DFT results

With N12, we obtain for BST 50/50 in R3m, rhombohedral a C44 of 39.00 GPa, a Poisson's ratio from the Hill-averaged bulk and shear moduli of 0.307, a polycrystalline longitudinal elastic wave velocity v$_{l}$ of 5.931 km s⁻¹, a v$_{t}$ (polycrystal) of 3.130 km s⁻¹ and a Debye temperature from elastic wave velocities of 451.7 K.

With PET-OMAD-S (machine-learned potential), we obtain for Nb$_{2}$W$_{4}$Mo$_{3}$ in P$\bar{3}$m1, trigonal a C44 of 98.45 GPa, a Poisson's ratio from the Hill-averaged bulk and shear moduli of 0.337, a polycrystalline longitudinal elastic wave velocity v$_{l}$ of 5.164 km s⁻¹, a v$_{t}$ (polycrystal) of 2.562 km s⁻¹ and a Debye temperature from elastic wave velocities of 340.3 K.

With PET-OMAD-S (machine-learned potential), we obtain for SrMg$_{4}$ in I4/m, tetragonal a C44 of 15.08 GPa, a Poisson's ratio from the Hill-averaged bulk and shear moduli of 0.276, a polycrystalline longitudinal elastic wave velocity v$_{l}$ of 4.350 km s⁻¹, a v$_{t}$ (polycrystal) of 2.418 km s⁻¹ and a Debye temperature from elastic wave velocities of 266.2 K.

With MACE-MPA-0 (machine-learned potential), we obtain for LaCoGeN in P4/nmm, tetragonal a C44 of 62.48 GPa, a Poisson's ratio from the Hill-averaged bulk and shear moduli of 0.305, a polycrystalline longitudinal elastic wave velocity v$_{l}$ of 4.996 km s⁻¹, a v$_{t}$ (polycrystal) of 2.644 km s⁻¹ and a Debye temperature from elastic wave velocities of 349.6 K.